crystal, space group, system, method, remark, result
gas-phase EI fragmentation pathway GaH(OH)2 + e⁻ → Ga(OH)2 + H⁺ + 2e⁻, -, -, PBE0-D3(BJ)//ωB97X-D3(BJ), not checked against measurements, 0 K thermochemical threshold energy 16.86 eV
diamond cubic Si, Fd-3m, "Zn on Si's site next to interstitial Fe, charge 0, spin 2, about Cs symmetry, nucleus: Si with 4 Si at 2.34 to 2.41 Å and 1 Fe at 2.48 Å, 2.48 Å from the atom with the most spin, mean of 2 alike", HSE, the isotropic part lacks core polarization, ²⁹Si isotropic hf coupling (A_xx + A_yy + A_zz)/3 3.25 MHz; ²⁹Si dipolar hyperfine coupling T (A∥ = a_iso + 2T) 0.95 MHz